Calculated properties

## Cu₂Au₆Ge (C2/m)
DFT-r2SCAN results
copper 3d density of states at the Fermi energy per eV per copper atom: 0.10
gold 5d density of states at the Fermi energy per eV per gold atom: 0.092
germanium 4s density of states at the Fermi energy per eV per germanium atom: 0.092
germanium 4p density of states at the Fermi energy per eV per germanium atom: 0.52

## Li₂In(HPO₄)(PO₄) (P2₁)
r2SCAN shifted to the HSE06 gap results
refractive index at 589 nm for light polarized at 32° to a: 1.62
index of refraction for b-polarized light (589 nm): 1.63
refractive index at 45° from [001] at a wavelength of 589 nm: 1.64

## PdPt2Ag4 (R-3m)
DFT-r2SCAN results
ε_2^inter(0.5 eV): 33
ε_2^inter(0.75 eV): 29
ε_2^inter(1 eV): 29
ε_2^inter(1.25 eV): 20
ε_2^inter(1.5 eV): 14
ε_2^inter(2 eV): 14

## Y₈PtP₃Te₄ (R-3m)
r2SCAN+rVV10 results
yttrium 4d density of states at the Fermi energy per eV per yttrium atom: 0.74
platinum 5d density of states at the Fermi energy per eV per platinum atom: 0.13
phosphorus 3p density of states at the Fermi energy per eV per phosphorus atom: 0.074
tellurium 5s density of states at the Fermi energy per eV per tellurium atom: 0.005
tellurium 5p density of states at the Fermi energy per eV per tellurium atom: 0.089

## Ba₂Ir₃AuSn₄ (P-4m2)
DFT-r2SCAN results
ρ × λ (worst axis): 58.0 ×10⁻¹⁶ Ω m²

## Ti₆CuSb₂ (P-62m)
DFT-r2SCAN results
bulk modulus: 122 GPa

## V₆MoAl (Amm2)
DFT-r2SCAN results
reflectance at 450 nm: 55 %
reflectance at 550 nm: 54 %
reflectance at 633 nm: 60 %
reflectance at 650 nm: 60 %

## V₅MnFe₆ (Cmmm)
DFT-r2SCAN results
ρ × λ (worst axis): 12.4 ×10⁻¹⁶ Ω m²
transport spin polarization: 0.0 %